{"compound": "MgIn₂Te₄", "space_group": "P-42m", "method": "r2SCAN+rVV10 and r2SCAN", "remark": "signs depend on the cell's orientation", "piezo coefficient d14 [pC/N]": 7.5, "piezo coefficient d36 [pC/N]": 8.2}
{"compound": "LaAlTe2", "space_group": "Pm", "method": "r2SCAN+rVV10 and r2SCAN", "remark": "signs depend on the cell's orientation", "piezo coefficient d31 [pC/N]": -2.9, "piezo coefficient d32 [pC/N]": -2.7, "piezo coefficient d33 [pC/N]": 6.3, "piezo coefficient d35 [pC/N]": -1.8}
{"compound": "Ti₃V₂W(PO₄)₆", "space_group": "R3", "method": "r2SCAN+U and HSE06", "remark": "signs depend on the cell's orientation", "piezo coefficient d11 [pC/N]": 0.4, "piezo coefficient d14 [pC/N]": 0.8, "piezo coefficient d15 [pC/N]": 0.4, "piezo coefficient d22 [pC/N]": 0.0, "piezo coefficient d31 [pC/N]": -0.2, "piezo coefficient d33 [pC/N]": 0.8}
{"compound": "Ag3Sn2Si3P6", "space_group": "I-43m", "method": "DFT-r2SCAN", "remark": "signs depend on the cell's orientation", "piezo coefficient d14 [pC/N]": 1.2}
{"compound": "W₇MoSe₁₆", "space_group": "P-6m2", "method": "r2SCAN+rVV10 and r2SCAN", "remark": "signs depend on the cell's orientation", "piezo coefficient d22 [pC/N]": -0.1}
{"compound": "HfFeRuSi", "space_group": "F-43m", "method": "DFT-r2SCAN", "remark": "signs depend on the cell's orientation", "piezo coefficient d14 [pC/N]": 2.6}
{"compound": "YBiCu₂O₂S₂", "space_group": "P4mm", "method": "DFT-r2SCAN", "remark": "signs depend on the cell's orientation", "piezo coefficient d15 [pC/N]": -25.3, "piezo coefficient d31 [pC/N]": 1.8, "piezo coefficient d33 [pC/N]": -5.5}
{"compound": "dravite (NaMg₃Al₆Si₆O₁₈(BO₃)₃(OH)₄)", "method": "DFT-r2SCAN", "remark": "signs depend on the cell's orientation", "piezo coefficient d15 [pC/N]": -4.4, "piezo coefficient d22 [pC/N]": 0.2, "piezo coefficient d31 [pC/N]": -0.4, "piezo coefficient d33 [pC/N]": -1.5}
{"compound": "BiCuMo₂O₈", "space_group": "P1", "method": "DFT-r2SCAN", "remark": "signs depend on the cell's orientation", "piezo coefficient d31 [pC/N]": 2.8, "piezo coefficient d32 [pC/N]": 6.5, "piezo coefficient d33 [pC/N]": -18.0, "piezo coefficient d34 [pC/N]": -2.4, "piezo coefficient d35 [pC/N]": -16.7, "piezo coefficient d36 [pC/N]": -5.4}
{"compound": "MgSnAsP", "space_group": "Cc", "method": "r2SCAN+rVV10 and r2SCAN", "remark": "signs depend on the cell's orientation", "piezo coefficient d31 [pC/N]": -1.4, "piezo coefficient d32 [pC/N]": 1.5, "piezo coefficient d33 [pC/N]": 0.0, "piezo coefficient d35 [pC/N]": 0.6}
{"compound": "CuGa₅S₈", "space_group": "P-42m", "method": "DFT-r2SCAN", "remark": "signs depend on the cell's orientation", "piezo coefficient d14 [pC/N]": -3.0, "piezo coefficient d36 [pC/N]": -1.0}
{"compound": "Cd₄Be₃Si₃O₁₂Te", "space_group": "P-43n", "method": "DFT-r2SCAN", "remark": "signs depend on the cell's orientation", "piezo coefficient d14 [pC/N]": 3.9}
{"compound": "Ag₂GeTe₃", "space_group": "Cmc2₁", "method": "r2SCAN+rVV10 and r2SCAN", "remark": "signs depend on the cell's orientation", "piezo coefficient d15 [pC/N]": -0.7, "piezo coefficient d24 [pC/N]": 0.8, "piezo coefficient d31 [pC/N]": 3.6, "piezo coefficient d32 [pC/N]": -4.3, "piezo coefficient d33 [pC/N]": -1.8}
{"compound": "GeRuSe", "space_group": "Pmn2₁", "method": "DFT-r2SCAN", "remark": "signs depend on the cell's orientation", "piezo coefficient d15 [pC/N]": 1.5, "piezo coefficient d24 [pC/N]": 5.1, "piezo coefficient d31 [pC/N]": 0.5, "piezo coefficient d32 [pC/N]": 1.2, "piezo coefficient d33 [pC/N]": 2.0}
{"compound": "HgCd₂Te₃", "space_group": "Cc", "method": "r2SCAN+rVV10 and r2SCAN", "remark": "signs depend on the cell's orientation", "piezo coefficient d31 [pC/N]": 1.3, "piezo coefficient d32 [pC/N]": 1.4, "piezo coefficient d33 [pC/N]": -2.7, "piezo coefficient d35 [pC/N]": 0.1}
{"compound": "VAs₂O₇", "space_group": "P2₁", "method": "r2SCAN+U and HSE06", "remark": "signs depend on the cell's orientation", "piezo coefficient d34 [pC/N]": -9.9, "piezo coefficient d36 [pC/N]": -6.0}